Calculations on a Ga atom (bonded to 4 O; 2.91 Å from the defect) at interstitial H (charge -1; as H on metal; nearest metals Zn at 1.7 Å, In at 1.8 Å, Zn at 2.8 Å, In at 2.8 Å and Ga at 2.9 Å) in InGaZnO4 (amorphous) with HSE06 on r2SCAN geometries (remark: such values missed their lab check; a learned potential made the glass; usually not the lowest form at this charge) yield a C_Q(⁷¹Ga) of 13.0 MHz. With PBEsol ΔSCF on r2SCAN+rVV10 geometries, we obtain for a Hf atom (in C11H13Hf; bonded to 11 C, and to O of the surface) of the adsorbed product of the step O-H* + HfCp2Me2 → O-Hf(C5H5)2Me* + CH4 on hydroxylated (-111) face of monoclinic-phase HfO2 bearing 2.3 terminal and 2.3 bridging OH groups per square nanometer (0.76 nm⁻² coverage) (remark: its lab check passed, but had no case like this; the product may have lower forms; less sure for a transition metal in a compound) a Hf 4f7/2 CLS relative to the substrate component of -0.56 eV. With detailed balance with unit sticking on RPBE//rev-vdW-DF2, we obtain for SiH2I2 adsorbed on Ru/Si-terminated CsCl-type RuSi(110) (remark: the same calculation in rev-vdW-DF2 missed its lab check on binding energies) a log10 of the desorption rate constant in s⁻¹ at 200 °C of 8.8, a log10 of the desorption rate constant in s⁻¹ at 300 °C of 10.2 and a log10 of the desorption rate constant in s⁻¹ at 400 °C of 11.2. With HSE06, we obtain for the point defect W(Hf) in ordered Hf0.5Zr0.5O2 (space group Pc) (M_tot = 2 μ_B at q = 0, M_tot = 3 μ_B at q = -1) a charge-state transition level (0/-) referenced to the VBM of 4.74 eV and a charge-state transition level (0/-) under the CBM of 0.88 eV. With ωB97M-V/SMD//B3LYP-D4, we obtain for the first transition state in the aqueous cleavage of the Si-O bond of SiF3-OSiH3 (a cluster model of SiO2) by water (3 further explicit waters, in pure water, associative path; at this point: Si-O forms) a WBI of the Si–O bond to the leaving group of 0.77, a partial charge on the central Si from IAO population analysis of 2.08 e, an IAO-derived partial atomic charge on the O being displaced of -1.02 e and a Si-O WBO (bond being formed) of 0.21. With RPBE, we obtain for a trivalent silicon center bonded to one Si and two O atoms near the interface in SiO2-covered Si0.75Ge0.25(110) strained to match Si (1.4 Å into the amorphous SiO2 from interface 1, total charge 0, reaction: Si-H + HF → Si-F + H2) (remark: one path at one site in one model; not checked against measurements) a forward barrier height of 1.48 eV. With RPBE at r2SCAN's lattice, we obtain for the (In(Si) + C(Si)) complex in Si (q = -1, C3v) an average C–Si bond length (3 bonds of the defect C, 64-site supercell, single k-point) of 1.958 Å. With HSE06 on r2SCAN geometries, we obtain for antimony-doped SiGe (F-43m) with a dopant concentration of 7.3×10²⁰ atoms/cm³ (3.12% of the silicon replaced) (ordered alloy, periodically repeated neutral dopants, lattice constants fixed at the undoped r2SCAN values, no SOC) (remark: this method missed its lab check) an εF − εv of 1.295 eV, an electron optical mass of 0.363 m₀ and a bare free-carrier plasmon energy of 1.67 eV. With ωB97M-V/SMD//B3LYP-D4, we obtain for the transformation of Si(CH3)(OSiH3)3 plus H3PO4 into CH4 plus Si(OSiH3)3(OP(O)(OH)2) under aqueous conditions (solutes in molecular (undissociated) form, 1 M in pure water, implicit solvation only) (remark: checked against only a few measurements) a reaction free energy at 25 °C of -88.2 kJ/mol and an Eel(products) − Eel(reactants) of -104.3 kJ/mol. With ωB97M-V/SMD//B3LYP-D4 with 12 explicit outer waters plus a DLPNO-CCSD(T) correction found without them, we obtain for the aqueous equilibrium [In(C6H4O2)(H2O)4]⁺ ⇌ [In(C6H4O2)(OH)(H2O)3] + H⁺ (ligand, in any protonation state: catecholate) (remark: the same calculation in ωB97M-V/SMD missed its lab check; the method's mean absolute error on like measurements is 1.9 log units) a negative base-10 logarithm of the acid dissociation constant at 25 °C of 5.7. With r2SCAN+rVV10, we obtain for SiH2Cl2 on clean Ir(111) (coverage 0.98 per nm², reacted: split into SiCl2 (on Ir) and 2 × H (on Ir), 2 Si-H bonds opened) a q_Bader(adsorbate), summed over its original atoms of 0.79 e and an adsorbate-induced work function change of -0.25 eV. Calculations on the reaction O-H* + Ru(EtCp)2 → O-Ru(EtCp)* + EtCpH (Ru(EtCp)2 = bis(ethylcyclopentadienyl)ruthenium) at a full inhibitor layer of butyl(dimethylamino)dimethylsilane (bound by SiMe2(nBu)(NMe2) + H* → SiC6H15* + C2H7N; 2.1 per nm²), less one molecule per cell, on amorphous SiO2 surface bearing 4.1 OH groups per nm² (supercell area 1.45 nm², p_gas = 10 Pa) with transition-state theory on HSE06-D3(BJ)//r2SCAN+rVV10 (remark: not checked against measurements; an unconfirmed saddle; one patch of a glass that a learned potential made; the separated products may be too high; the slab has a lower form; with estimated vibrations) yield a log10 of the net rate per site in s⁻¹ at 150 °C, for this reaction in the absence of competing ones of -20.2, a log10 of the net rate per site in s⁻¹ at 250 °C, for this reaction in the absence of competing ones of -16.1 and a log10 of the net rate per site in s⁻¹ at 350 °C, for this reaction in the absence of competing ones of -13.3.